Computed values

According to r2SCAN+rVV10, VSbSe in C2/m has a resistivity times mean free path along worst axis of 185 ×10⁻¹⁶ Ω m².
According to r2SCAN shifted to the HSE06 gap, LiCm(CN2)2 in P21/m, #11 has a refractive index at 589 nm (along b) of 1.89, a refractive index at 589 nm (at 33° from a) of 2.14 and a refractive index at 589 nm (at 44° from c) of 2.37.